Calculated properties

titanium(IV) oxide [Pnma], (001)-plane biaxial strain: +3%, cell clamped out of plane
functional: DFT-PBE
remark: doubtful
hole eff. mass (directional harmonic avg.): 2.444 mₑ
lab value: unstrained TiO2 (anatase, I41/amd): hole mass = 0.8 m_e (298 K)

Al1 Ga1 O3 [Cm], (100)-plane biaxial strain: +3%, cell clamped out of plane
functional: BLYP+D3(BJ)
hole eff. mass (directional harmonic avg.): 3.944 mₑ

ordered Hf₀.₂₅Zr₀.₇₅O₂ [Pmm2], uniaxial strain ∥ [010]: -2.4%, transverse dimensions constant
functional: DFT-PBEsol
remark: doubtful
hole eff. mass (directional harmonic avg.): 1.148 mₑ

Br3 Cl3 Cs2 Ge2 [Cm], at 0.5 GPa
functional: DFT-PBEsol
hole eff. mass (directional harmonic avg.): 0.063 mₑ

BaSrTi2O6 [Fm-3m]
functional: DFT-PBE
remark: doubtful
hole eff. mass (directional harmonic avg.): 1.183 mₑ

C1 O4 Sn1 [Cc]
functional: PBE+D3(BJ)
remark: doubtful
hole eff. mass (directional harmonic avg.): 5.208 mₑ

Al5PAs4 [R3m], +1% biaxial strain in the (0001) plane
functional: RPBE
hole eff. mass (directional harmonic avg.): 0.267 mₑ

Mo4Se5S3 [Cm], -0.5% uniaxial strain along [010]
functional: rev-vdW-DF2
hole eff. mass (directional harmonic avg.): 0.936 mₑ
strain-induced change in total energy: 0.307 meV atom⁻¹
σ_uniaxial (tensile > 0): -0.902 GPa

Sc4YB2N7 [Cm]
functional: DFT-PBE
hole eff. mass (directional harmonic avg.): 0.904 mₑ

Ag1 H8 Li3 N4 [I4̄]
functional: revTPSS
remark: doubtful
hole eff. mass (directional harmonic avg.): 2.529 mₑ

Cu1 H2 K1 O2 [C2], at 5 GPa
functional: DFT-PBEsol
remark: doubtful
hole eff. mass (directional harmonic avg.): 3.428 mₑ

Ga4 N6 Sc1 Y1 [Cm], -0.8% isotropic strain within the (100) plane
functional: DFT-r2SCAN
remark: doubtful
hole eff. mass (directional harmonic avg.): 2.529 mₑ